Calculated properties

- SiO2 (amorphous, surface OH: 4.1 nm⁻²), band of the twist of CH2 bonded to C and O (one mode per cell) at the reacting site after the step O-H* + SiMe3(OEt) → O-SiMe2(OEt)* + CH4, 1.5 nm² cell: rev-vdW-DF2 (remark: not checked against measurements; one small patch, and a learned potential made the glass; the product may have lower forms) out-of-plane IR intensity per cell 3.5 km/mol
- surface reaction Al(CH3)2Cl2* → Al(CH3)2Cl* + Cl* over θ-CuAl2(101) (Al/Cu termination): harmonic transition-state theory on r²SCAN+rVV10//rev-vdW-DF2 (remark: the same calculation in rev-vdW-DF2 missed its lab check on barriers) log10 k_fwd (s⁻¹) at 200 °C 10.1, log10 k_fwd (s⁻¹) at 300 °C 10.5, log10 k_fwd (s⁻¹) at 400 °C 10.7, log₁₀(k_−1/s⁻¹), reverse step, per site with θ = 1 for each reacting adsorbate, T = 300 °C 5.7
- hydrogen-terminated InN(000-1) surface, reaction GaH(g) → GaH* (adsorption of a growth species), H on three top atoms in four, 1.30 nm² cell: r²SCAN+rVV10 (remark: not checked against measurements) adsorption energy E(surface + adsorbate) − E(surface) − E(free adsorbate) -1.72 eV
- gaseous RuO(OH)2, name: dihydroxooxoruthenium: G0W0@ωB97X-D3(BJ)//ωB97X-D3(BJ) (remark: not checked against measurements; a ground state's spin is unsure) electron binding energy of occupied level 1, numbered downward from the highest with degenerate levels taken together 9.7 eV, electron binding energy of occupied level 2, numbered downward from the highest with degenerate levels taken together 10.2 eV, electron binding energy of occupied level 3, numbered downward from the highest with degenerate levels taken together 10.5 eV, electron binding energy of occupied level 4, numbered downward from the highest with degenerate levels taken together 11.7 eV, electron binding energy of occupied level 5, numbered downward from the highest with degenerate levels taken together 12.1 eV, electron binding energy of occupied level 6, numbered downward from the highest with degenerate levels taken together 12.4 eV